Calculated properties

Cr2NbO6 (P-421m) / r2SCAN+U (remark: the magnetic order is undecided) / max. atomic moment: 2.27 Bohr magnetons / magnetization: 0.62 T / absolute value of the spin polarization at E_F: 100 % / ferromagnetic stabilization energy relative to the lowest competing magnetic order: 0.2 meV per magnetic atom
monoclinic MnCr2As2 (C2/m) / r2SCAN+rVV10 / max. atomic moment: 3.74 Bohr magnetons / magnetization: 0.00 T / absolute value of the spin polarization at E_F: 0.00 % / ferromagnetic stabilization energy relative to the lowest competing magnetic order: -230 meV per magnetic atom